First-principles data

r2SCAN+D3(BJ) predicts that Mo1 S8 W3 (No. 44) has a longest W–neighbour distance in the first coordination sphere of 2.405 Å. r2SCAN meta-GGA gives W4IrPt3 (Fmm2) (+1.6% uniaxial strain along [010]) a longest W–neighbour distance in the first coordination sphere of 2.826 Å and an average lateral strain of -0.363 %.